Task: estimate the r2SCAN+rVV10 result for an O atom (in Cl3HHfLaO2; bonded to H and La; accepting an H bond from O) of the adsorbed product of the step La-O-H* + HfCl4 → La-O-HfCl3* + HCl (earlier: LaCp3 binds at O-H and loses Cp as CpH, then H2O replaces the grafted group's Cp with OH, releasing CpH (twice)) on α-cristobalite SiO2(101) with 4.9 single silanols per nm² (coverage 0.61 per nm²) (remark: the product may have lower forms).
Answer: bond length O-H 0.96 Å, bond length O-La 2.24 Å, hydrogen-bond length from H to its acceptor (accepted from O) 1.71 Å and height above the adsorbate-free surface's top heavy atom 2.1 Å

Task: estimate the r2SCAN+rVV10 result for a surface O atom (bonded to H and Hf, and to Hf of the adsorbate; 0.1 Å above the adsorbate-free surface's top heavy atom) beside reacted HfCp(NMe2)3 (split into C9H17HfN2 (on O) and C2H7N (with H from the slab, with no bond to the surface)) on a-HfO₂ (6.7 OH/nm²) (θ = 0.84 nm⁻²) (remark: one small patch, and a learned potential made the glass; other products may be lower).
Answer: bond length O-H 0.96 Å, bond length O-Hf 2.09 Å and bond length O-Hf (to the adsorbate) 2.30 Å

Task: estimate the r2SCAN+rVV10 result for an O atom (bonded to H and C; donating an H bond to O) of intact adsorbed EtCOOH on a-Al₂O₃ (7.2 OH/nm²) (θ = 0.90 nm⁻²) (remark: one small patch, and a learned potential made the glass; the surface is metastable, as it has a lower form).
Answer: bond length O-H 1.04 Å, bond length O-C 1.29 Å, hydrogen-bond length from H to its acceptor (donated to O) 1.53 Å and height above the adsorbate-free surface's top heavy atom 1.3 Å